Simulation summary

At the r2SCAN+rVV10 level, glassy Ge-doped SiO2 (5 cation % Ge) (remark: a learned potential made the glass; the cells have voids) shows a mean Born charge (Ge) of 3.10 e, a mean Born charge (O) of -1.59 e and a mean Born charge (Si) of 3.19 e.
At the DFT (r2SCAN) level, glassy aluminum titanium oxide (Al0.92Ti0.08O1.54) (remark: a learned potential made the glass) shows a static dielectric constant of 9.144.